Computed values

ordered YSc₀.₅In₀.₅N₂ [No. 160], Si_In, 1 out of 4
functional: DFT (r2SCAN)
lattice constant a: 3.344 Å
lattice constant c: 32.66 Å
change in volume per atom: -0.440 %